Within DFT-r2SCAN, Cd6Nd2S9 [P-31m] is found to have a ΔEf of -1.23 eV/atom. ordered ScHf0.5Ti0.5N2 [R-3m] was studied in DFT-PBEsol, where its ΔEf equals -2.02 eV/atom. Within DFT-r2SCAN, SnBeP2 [P3m1] is found to have a ΔEf of 0.01 eV/atom. Within r2SCAN+rVV10, IrCoSe3 [P2_1/c] is found to have a ΔEf of -0.31 eV/atom. Within r2SCAN+rVV10, K3InBi2 [Ibam] is found to have a ΔEf of -0.48 eV/atom. CuSi2O5 [Pnma] was studied in DFT-HSE06, where its ΔEf equals -2.37 eV/atom. Fe5TiSi4 [R-3m] was studied in DFT-r2SCAN, where its ΔEf equals -0.38 eV/atom. ZnCuLi4Ge2 [P-4m2] was studied in r2SCAN+rVV10, where its ΔEf equals -0.35 eV/atom. CuNOF4 [P2_1/m] was studied in r2SCAN+rVV10, where its ΔEf equals -1.22 eV/atom. Li2Ge2Te3 [R-3m] was studied in DFT-r2SCAN, where its ΔEf equals -0.44 eV/atom. Within DFT-PBEsol, PdBa2 [P4_2/mnm] is found to have a ΔEf of -0.40 eV/atom. Sb2TeO8 [P2_1/c] was studied in r2SCAN+rVV10, where its ΔEf equals -1.32 eV/atom. Within r2SCAN+U, V6PtHgBa10O24 [P3] is found to have a ΔEf of -2.87 eV/atom. Within DFT-r2SCAN, KZr5N6 [R-3m] is found to have a ΔEf of -1.72 eV/atom. SnNi4Mg2Sb [P4/mmm] was studied in DFT-r2SCAN, where its ΔEf equals -0.22 eV/atom. Within DFT-r2SCAN, Ta2Ni4Ir [C2/m] is found to have a ΔEf of -0.37 eV/atom. ScPt3B [Cmm2] was studied in DFT-r2SCAN, where its ΔEf equals -0.90 eV/atom. Within DFT-r2SCAN, InSc3O2 [Pmmn] is found to have a ΔEf of -2.30 eV/atom. Within DFT-r2SCAN, ordered Hf0.75Zr0.25C [Cmmm] is found to have a ΔEf of -1.06 eV/atom. NaCaAg2 [Fm-3m] was studied in DFT-r2SCAN, where its ΔEf equals -0.12 eV/atom. KNbS2 [P63/mmc] was studied in DFT-r2SCAN, where its ΔEf equals -1.39 eV/atom. Within r2SCANh, Nb2Bi3YSrO11Te [P2_1] is found to have a ΔEf of -2.40 eV/atom. Within DFT-r2SCAN, L12 PtNi3 [Pm-3m] is found to have a ΔEf of -0.09 eV/atom. Within r2SCAN+rVV10, Bi3NaS4 [C2/m] is found to have a ΔEf of -0.48 eV/atom. Sc4SiPS2 [I4/mmm] was studied in DFT-PBEsol, where its ΔEf equals -1.61 eV/atom. Ti6CoN4 [Cmcm] was studied in DFT-r2SCAN, where its ΔEf equals -1.55 eV/atom. Within DFT-r2SCAN, Pt6SbAsTe2 [R3m] is found to have a ΔEf of -0.30 eV/atom. TaAuO3 [R3c] was studied in r2SCAN+rVV10, where its ΔEf equals -1.92 eV/atom. Li2IrAs [F-43m] was studied in DFT-r2SCAN, where its ΔEf equals -0.45 eV/atom. Within DFT-r2SCAN, ScIrSb [F-43m] is found to have a ΔEf of -0.97 eV/atom. OsRe3SrSi2 [Amm2] was studied in DFT-r2SCAN, where its ΔEf equals -0.30 eV/atom. Nb3TiTe3I5 [Cm] was studied in r2SCAN+rVV10, where its ΔEf equals -0.69 eV/atom.